formula  space group  theory  E_f [eV per atom]
NiRu3  P-6m2, #187  SevenNet-0 (machine-learned potential)  0.1